Cu replacing Si at the NiSi₂(111)/TiN(111) coincidence interface (Si-terminated NiSi₂, Ti-terminated TiN), 1 solute per 0.88 nm², 7:12 surface unit cell match, twist angle 10.9°, TiN strain -2.8% and -2.8% | r²SCAN (remark: not checked against measurements; an idealized interface, with no sites tried inside the TiN; the conductor would break within itself first) | ΔEFS of a substitutional solute, bulk NiSi₂ site to NiSi₂ fracture surface (negative if bound) 0.60 eV
B_Si at the NiSi₂(111) (Si-terminated)/TaN(0001) (WC-type, Ta-terminated) coincidence interface, 1 solute per 0.88 nm², 7:12 surface unit cell match, twist angle 10.9°, TaN strain -1% and -1% | r²SCAN (remark: not checked against measurements; an idealized interface, with no sites tried inside the TaN; the host has moments that may be an artifact; the conductor would break within itself first) | energy change on moving a substitutional solute atom from bulk NiSi₂ to the TaN fracture surface -0.69 eV